Computed values

- YScO$_{3}$–Ca$_{0.5}$Sr$_{0.5}$ZrO$_{3}$ heterointerface, coherently strained to (001)-oriented YScO$_{3}$: a dielectric-dependent hybrid+SOC (remark: this method failed a lab check: barrier for electrons) barrier height for electrons going from YScO3 to Ca0.5Sr0.5ZrO3 -1.431 eV
- a-Ca$_{2}$La$_{2}$O$_{5}$/GaN: r2SCAN with hybrid band edges (remark: a learned potential made the glass) hole barrier height 0.315 eV
- Ru (0001)/ZnGa$_{2}$O$_{4}$ (001): r2SCAN+rVV10 with HSE06 band edges n-type barrier height 1.07 eV
- P42/mnm RuO2(100) on Pna21 CdP2(100): r2SCAN+rVV10 with HSE06 band edges (remark: this method failed a lab check: a barrier's change between two metals on one substrate) n-type barrier height 1.26 eV, p-type barrier height 0.86 eV
- ScSi in contact with ZnTe (001): r2SCAN with HSE06 band edges (remark: this method failed a lab check: a barrier's change between two contacts on one III–V crystal; this method failed a lab check: a barrier's change between two nitrides or other such compounds on Si or Ge) n-type barrier height 0.95 eV, p-type barrier height 1.01 eV
- cubic SrTe (100) with a cubic LaAlO$_{3}$ (100) overlayer: r2SCAN+rVV10 work of separation 0.75 J/m2, minimum distance across the interface d$_{min}$ 2.26 Å, interface dipole (ID) -0.59 eV
- hexagonal Ti$_{2}$InN (0001)/cubic ZrO$_{2}$ (111) Schottky contact: r2SCAN+rVV10 with HSE06 band edges (remark: this method failed a lab check: a barrier's change between two metals on one substrate) n-type barrier height 0.71 eV, p-type barrier height 4.28 eV
- Fm-3m TbTe(100) on C2/c LiTa3O8(010): r2SCAN+rVV10 minimum distance across the interface d$_{min}$ 2.19 Å, interface dipole (ID) -1.00 eV
- tetragonal ZnSnAs$_{2}$ (110) with a CsCl-type LiTl (110) overlayer: r2SCAN+rVV10 minimum distance across the interface d$_{min}$ 2.51 Å, interface dipole (ID) -0.86 eV
- a-La$_{0.8}$Hf$_{0.2}$O$_{0.97}$N$_{0.42}$/4H-SiC: r2SCAN with hybrid band edges (remark: a learned potential made the glass) hole barrier height 0.441 eV
- cubic GeTe (111) with a rhombohedral Sb (0001) overlayer: r2SCAN+rVV10 minimum distance across the interface d$_{min}$ 3.08 Å, interface dipole (ID) -0.27 eV
- F-43m GaSb(100) on P4/nmm BiOF(001): r2SCAN+rVV10 with HSE06 band edges barrier height for holes going from GaSb to BiOF 4.15 eV